rev-vdW-DF2 gives an atomically thin sheet of silicon phosphide (SiP) a calculated minimum direct band gap of 1.933 eV.
GW (G0W0@PBE) gives hexagonal lanthanum(III) oxide (space group P-3m1, no. 164) a calculated minimum direct band gap of 5.281 eV. As measured, La2O3 (C-form, Ia-3) has an optical gap of 5.6 eV (film, onset of strong absorption, UV absorption edge).